Simulation summary

- Ca2Pd3Au in R-3m: r2SCAN crystal density 8.53 g/cm3, E_hull (compound itself excluded from the hull) -14 meV per atom, crystal binding energy relative to isolated atoms 4.06 eV/atom, total DOS at the Fermi energy 0.39 per eV per atom
- Ba8CoNb7O28 in Cm: r2SCAN B0 48 GPa
- YCuTeSe in P2_1/c: r2SCAN+rVV10 G-modulus 27 GPa, elastic modulus 71 GPa
- TiW in Cmmm, (010) surface: the study of adsorption in HSE06+D4 (starting from r2SCAN's structures) CO adsorption energy (HSE06+D4) -3.14 eV
- Ac2InTe in R-3m: r2SCAN+rVV10 theoretical bandgap 0.00 eV
- MoPd7 in C2/m: r2SCAN G-modulus 75 GPa, elastic modulus 201 GPa
- UCoGa5 in P4/mmm: r2SCAN enthalpy of formation -0.38 eV/atom
- BaSrGdBiO6 in P-1, neutral Gd-site vacancy (VGd), Gd-rich chemical potentials: r2SCAN formation energy 12.45 eV